First-principles data

compound, symmetry, functional, enthalpy of formation [eV per atom]
CsRuIr2As3, "C2, monoclinic", r2SCAN meta-GGA, -0.51